DFT results

## cubic Ti3Zn2O (P4132, No. 213)
r2SCAN, with independent particles results
imaginary refractive index k of the film at 193 nm: 1.78
refractive index n of the film at 193 nm: 1.18

## orthorhombic SbF3 (Ama2, No. 40)
HSE06 with spin-orbit coupling where it matters, over all directions results
average electron effective mass: 1.56 m₀

## monoclinic Cu2SiSe3 (Cc, No. 9)
an optimally tuned hybrid (PBE-based) results
tuned short-range exact-exchange admixture: 27.2 %
spread Ω of the Wannier function used in the optimal tuning: 3.28 Å²

## monoclinic MgFeVMo3O14 (P21, No. 4)
HSE06, on the structure from r2SCAN+U, of the electrons alone, at long wavelengths results
birefringence: 0.085
refractive index (RI): 1.876

## orthorhombic Sr2Zn3O5 (Immm, No. 71), (011) face
DFT-r2SCAN results
γ_surf: 0.97 J/m^2

## Zn2SiO4-III
DFT-r2SCAN results
D_calc: 4.26 g/cm^3
energy relative to competing phases: 14 meV atom⁻¹
cohesive energy Ec: 4.93 eV atom⁻¹
observed: Zn2SiO4 (willemite, R-3): density = 4 g/cm³ (specific gravity)

## trigonal Ag2CrO2 (P-3m1, No. 164)
DFT-HSE06 results
maximum on-site magnetic moment: 2.42 μB
Js: 0.50 T
E(lowest non-FM order) − E(FM): 7 meV per magnetic atom

## monoclinic Tb4Fe29Si5 (C2/m, No. 12)
DFT-r2SCAN results
D_calc: 7.76 g/cm^3
energy relative to competing phases: 69 meV atom⁻¹
N(EF): 0.75 per eV per atom

## monoclinic K2AsS3 (C2/m, No. 12)
DFT-r2SCAN results
phononic thermal conductivity κph parallel to the crystallographic a axis at 300 K from the BTE at the r2SCAN level: 0.80 W/(m·K)
lattice contribution to the thermal conductivity along b at 300 K (Boltzmann transport, r2SCAN meta-GGA): 1.04 W/(m·K)
lattice thermal conductivity along [001] at 300 K obtained by solving the BTE with r2SCAN force constants: 1.01 W/(m·K)
r2SCAN BTE mean free path Λ50 at 50% thermal conductivity accumulation at 300 K: 11.3 nm
isotropic average of the lattice thermal conductivity tensor at 300 K without isotopic disorder (phonon Boltzmann equation, r2SCAN meta-GGA): 0.95 W/(m·K)
four-phonon scattering fraction for heat-carrying modes at 300 K from the Boltzmann transport equation with r2SCAN: 11.4 %

## orthorhombic Rb2PbO3 (Cmc21, No. 36)
DFT-r2SCAN results
G-modulus: 18 GPa
Young's modulus: 46 GPa

## rhombohedral Lu2(CN2)3 (R32, No. 155)
DFT-HSE06 results
E_f: -0.77 eV atom⁻¹

## ScCrBr6 (P-31c)
r2SCAN+U+rVV10 results
E_f: -1.46 eV atom⁻¹